DFT results

Ca2MgPd4Sb3 (P-4m2), neutral Ca-on-Sb antisite (5-fold site), 30-atom cell, from the pure elements
functional: MACE-MPA-0 (machine-learned potential)
formation energy: 1.03 eV

N₂Zr₃ (R3̄c, No. 167), neutral Zr self-interstitial (Zrᵢ), 30-atom host supercell, Zr-rich regime
functional: DFT (LDA)
remark: doubtful: it includes the strain energy of another functional's geometry
formation energy: 5.63 eV

CoFe₄MnNi₂ (P2/m, No. 10), neutral Co antisite on the Fe site (Co_Fe) (next to 4 Fe, 4 Mn and 4 Ni), 32-atom supercell, referenced to the pure elements
functional: DFT-r2SCAN
remark: doubtful: it includes the strain energy of another functional's geometry
formation energy: -0.45 eV

HfPd6In (P4/mmm), neutral Pd-on-Hf antisite, 32-atom cell, from the pure elements
functional: r2SCAN+SOC
formation energy: 4.06 eV

FeN₆Ti₅ (C2/m, No. 12), neutral N vacancy (V_N) (site 2 of 2), 36-atom supercell, referenced to the pure elements
functional: DFT-r2SCAN
remark: not the ground state
formation energy: 2.66 eV

CdHgS₂ (I4̄2d, No. 122), neutral Cd antisite on the Hg site (Cd_Hg), 32-atom supercell, referenced to the pure elements
functional: DFT-r2SCAN
formation energy: -1.20 eV

As₄BeCdSn₂ (I4̄2m, No. 121), neutral Sn vacancy (V_Sn), 32-atom supercell, referenced to the pure elements
functional: DFT-PBEsol
formation energy: 3.51 eV

CdO₄Sn₃ (P2₁/m, No. 11), neutral Sn antisite on the Cd site (Sn_Cd), 32-atom supercell, referenced to the pure elements
functional: rVV10
formation energy: -1.29 eV

GaIn₃Zr₁₂ (P4/mmm, No. 123), neutral In vacancy (V_In) (site 1 of 2), 32-atom supercell, referenced to the pure elements
functional: DFT-r2SCAN
formation energy: 3.98 eV

Sb₂Sc₃Te (P6₃/mmc, No. 194), neutral Te vacancy (V_Te), 48-atom supercell, referenced to the pure elements
functional: DFT-PBEsol
formation energy: 4.07 eV

In6Ga (C2/m), neutral Ga vacancy, 28-atom cell, In-rich
functional: DFT-r2SCAN
remark: doubtful
formation energy: 0.28 eV

IrSr₂Zn (R3m, No. 160), neutral Ir vacancy (V_Ir), 28-atom supercell, referenced to the pure elements
functional: DFT-r2SCAN
formation energy: 0.91 eV